{"compound": "amorphous In-Ga-Zn oxide (In:Ga:Zn = 1:1:2)", "system": "O atom (bonded to 2 Ga and 1 Zn at 1.85 to 1.89 Å), defect-free, quenched sample 8", "method": "LAK on r2SCAN geometries", "remark": "such values missed their lab check; a learned potential made the glass", "quadrupole coupling C_Q of ¹⁷O [MHz]": 4.98}
{"compound": "pristine Al(111)", "system": "Cl atom (in Cl5Si2; bonded to Si, and to Al of the surface) of reacted Si2Cl6 (split into Cl5Si2 (on Al) and Cl (on Al)), coverage 0.91 × 10¹⁴ cm⁻²", "method": "PBEsol ΔSCF on r2SCAN+rVV10 geometries", "remark": "its lab check passed, but had no case like this; other products may be lower", "core-level Cl 2p3/2 binding energy (from the Fermi level, calibrated to one measured line) [eV]": 199.41}
{"compound": "interstitial O in amorphous In-Ga oxide (In:Ga = 3:1)", "method": "HSE06 (relaxed in HSE06)", "remark": "a learned potential made the glass; not checked against measurements; it may sooner change its charge at some sites; a lower hop is often missed", "standard deviation over sites of the lowest single-hop barrier (charge -2, the spare oxide ion moves on) [eV]": 0.33}
{"compound": "gas-phase dissociative ionization e⁻ + S(OH)(OtBu) → S(OtBu) + OH⁺ + 2 e⁻", "method": "CCSD(T)//ωB97X-D3(BJ)", "remark": "not checked against measurements", "thermochemical threshold energy at 0 K [eV]": 16.00}